Simulation summary

Calculations on monoclinic scandium arsenide Sc5As2 (C2/c) with r²SCAN yield a density ρ of 4.15 g/cm³, an energy relative to the most stable decomposition products of 38 meV per atom, a cohesive energy of 4.61 eV atom⁻¹ and a Fermi-level density of states of 0.80 per eV per atom.